Compound  Space group  Case  Functional  Remark  Highest spin moment of any atom [Bohr magnetons]
trirutile V2WO6(001) slab  -  8.6 Å thick film  hybrid DFT (HSE06)  -  1.579
cubic SrLaCoH6 (strontium lanthanum cobalt hydride)  F-43m  (110) face, 10.3 Å thick film  HISS  -  1.477
HfV2O7  Pa-3  Ge substituting for O (next to 2 V), 1 in 28  DD-r²SCANH  doubtful: differences from other cells or methods may come from unequal k-meshes, smearings or other settings  0.556
triclinic SrCa5Ir2O12 (strontium calcium iridium oxide)  P1  -  mTASK  -  1.784
monoclinic LiMnF4 (lithium manganese fluoride)  P21/c  (010) face, 9.3 Å thick film  hybrid DFT (HSE06)  -  3.457
triclinic CoS26 (cobalt sulfide)  P1  -  TASK  -  2.249
Ag2CrGaF8  Cmmm  (010) surface, 7.6 Å film  DFT (PBEsol)  -  2.489
Fr3IrF6  Fm-3m  neutral O interstitial, 30-atom cell  RS-DDH  doubtful: differences from other cells or methods may come from unequal k-meshes, smearings or other settings  0.956